DFT results

A neutral P-site vacancy (VP) in Ga<sub>3</sub>PSb<sub>2</sub> (No. 156) (24-site supercell, all Δμ = 0 relative to the elemental phases) was studied in DFT (LDA) (remark: doubtful: it includes the strain energy of another functional's geometry), where its E<sub>f</sub> equals 2.37 eV.
The neutral Mn self-interstitial (Mn<sub>i</sub>) in LaMn<sub>4</sub>Al<sub>8</sub> (No. 139) (26-site supercell, all Δμ = 0 relative to the elemental phases) was studied in DFT-PBEsol (remark: not the ground state; doubtful), where its E<sub>f</sub> equals 1.76 eV.
The neutral S self-interstitial (S<sub>i</sub>) in Mo<sub>2</sub>S<sub>3</sub>Te (No. 10) (24-site supercell, all Δμ = 0 relative to the elemental phases) was studied in SCAN+rVV10 (remark: doubtful: it includes the strain energy of another functional's geometry), where its E<sub>f</sub> equals 1.26 eV.
Within WC, a neutral Sc-on-Hf antisite in Sc3HfCo4 (Pmmm) (32-atom cell, from the pure elements) (remark: doubtful: it includes the strain energy of another functional's geometry) is found to have an E<sub>f</sub> of 0.25 eV.
Within DFT-PBEsol, a neutral interstitial H atom (H<sub>i</sub>) in Nb<sub>5</sub>Mo<sub>4</sub>Al (No. 123) (40-site supercell, all Δμ = 0 relative to the elemental phases) is found to have an E<sub>f</sub> of -0.18 eV.
The neutral Ge self-interstitial (Ge<sub>i</sub>) in SnGeSi<sub>4</sub> (No. 164) (36-site supercell, all Δμ = 0 relative to the elemental phases) was studied in DFT-r2SCAN, where its E<sub>f</sub> equals 3.22 eV.
Within MACE-MPA-0+D3(BJ) (machine-learned potential), a neutral Mo-site vacancy (VMo) (site 4 of 4) in Mo<sub>4</sub>S<sub>5</sub>Se<sub>3</sub> (No. 156) (36-site supercell, all Δμ = 0 relative to the elemental phases) is found to have an E<sub>f</sub> of 4.31 eV.
A neutral Zn-on-Cd antisite (site 1 of 3) in Cd3HgZnS5 (P1) (30-atom cell, from the pure elements) was studied in DFT-r2SCAN, where its E<sub>f</sub> equals -0.23 eV.